DFT results

We ran DFT-HSE06 on AuNi4Tb (space group #216) and found that its density of states N(E) averaged over approximately EF ± 0.4 eV is 0.429 states/eV per atom, its spin polarization near EF is -41.70 % and its maximum site-projected spin moment is 6.305 Bohr magnetons.